Simulation summary

Interstitial C at the C core of the 90° Shockley partial in SiC [F-43m, no. 216] (Burgers vector 1/6⟨112⟩, line along ⟨110⟩, glide plane (111), core structure: glide set, with the double-period reconstruction, one defect per 12.3 Å of line) was studied in HSE06 on r²SCAN geometries (remark: not checked against measurements), where its stable q (core site, EF − EV = Eg/2) equals 0.00 e, its ground-state charge of the defect in bulk material away from the dislocation, EF at the middle of the band gap equals 1 e, its charge transition level ε(+1/0) at the dislocation core, relative to the bulk VBM equals 0.83 eV, its charge transition level ε(0/-1) at the dislocation core, relative to the bulk VBM equals 2.08 eV, its (+2/+1) transition level above the bulk valence band maximum for the defect in bulk material equals 1.03 eV and its (+1/0) transition level above the bulk valence band maximum for the defect in bulk material equals 1.74 eV. Zn_i at the Al-terminated core of the 30° Shockley partial in AlAs [F-43m, no. 216] (Burgers vector 1/6⟨112⟩, line along ⟨110⟩, glide plane (111), core structure: glide set, with its core atoms paired along the line, one defect per 16.1 Å of line) was studied in HSE06 on r²SCAN geometries (remark: not checked against measurements), where its stable q (core site, EF − EV = Eg/2) equals 2 e, its ground-state charge of the defect in bulk material away from the dislocation, EF at the middle of the band gap equals 2 e and its (+2/0) transition level above the bulk valence band maximum for the defect in bulk material equals 1.34 eV. Within HSE06 on r²SCAN geometries, an extra Mg atom in borosilicate glass with four B to 15 Si (EF = (E_VBM + E_CBM)/2) (remark: not checked against measurements; the glass is a bond-switching model) is found to have an energetically favoured charge state of 2 e. Within HSE06 on r²SCAN geometries, Lomer edge dislocation with an Pt interstitial in Si [Fd-3m, no. 227] (Burgers vector 1/2⟨110⟩, line along ⟨110⟩, glide plane (001), core structure: 5/7 ring, one defect per 15.4 Å of line) (remark: not checked against measurements; the crystal between the cell's cores is strongly sheared) is found to have a stable q (core site, EF − EV = Eg/2) of 0.00 e and a ground-state charge of the defect in bulk material away from the dislocation, EF at the middle of the band gap of 0.00 e. Within r²SCAN, a single Y impurity atom in H-free SiOC glass with 9% C (EF = (E_VBM + E_CBM)/2) (remark: not checked against measurements; the glass is a bond-switching model) is found to have an energetically favoured charge state of 1 e. Within r²SCAN, interstitially incorporated Ti in amorphous LaAlO3 (EF = (E_VBM + E_CBM)/2) (remark: not checked against measurements; a learned potential made the glass) is found to have an energetically favoured charge state of 4 e. Within HSE06 on r²SCAN geometries, C on B's site at the perfect screw dislocation in BN [F-43m] (Burgers vector 1/2⟨110⟩, line along ⟨110⟩, lowest core structure found, one defect per 10.2 Å of line) (remark: not checked against measurements) is found to have a stable q (core site, EF − EV = Eg/2) of -1 e, a ground-state charge of the defect in bulk material away from the dislocation, EF at the middle of the band gap of 1 e, a charge transition level ε(+1/-1) at the dislocation core, relative to the bulk VBM of 2.81 eV and a (+1/-1) transition level above the bulk valence band maximum for the defect in bulk material of 5.14 eV. interstitially incorporated Ni in amorphous SrTiO3 (EF = (E_VBM + E_CBM)/2) was studied in DD-PBE0 on r²SCAN geometries (remark: not checked against measurements; a learned potential made the glass), where its energetically favoured charge state equals 2 e. one excess Sr atom in hydrogenated a-Si with 10% H (EF = (E_VBM + E_CBM)/2) was studied in DD-PBE0 on r²SCAN geometries (remark: not checked against measurements; a learned potential made the glass; no lower charge was tried), where its energetically favoured charge state equals 0.00 e. Within PBEsol on r²SCAN geometries, interstitially incorporated Li in amorphous TiSi2O6 (EF = (E_VBM + E_CBM)/2) (remark: not checked against measurements; a learned potential made the glass) is found to have an energetically favoured charge state of 1 e. interstitially incorporated Mg in amorphous La2Si2O7 (EF = (E_VBM + E_CBM)/2) was studied in r²SCAN (remark: not checked against measurements; a learned potential made the glass), where its energetically favoured charge state equals 2 e. Within HSE06 on r²SCAN geometries, S_P substitutional defect at a 30° Shockley partial with P core in GaP [F-43m, no. 216] (Burgers vector 1/6⟨112⟩, line along ⟨110⟩, glide plane (111), core structure: glide set, with its core atoms paired along the line, one defect per 15.4 Å of line) (remark: not checked against measurements) is found to have a stable q (core site, EF − EV = Eg/2) of -1 e and a ground-state charge of the defect in bulk material away from the dislocation, EF at the middle of the band gap of 1 e.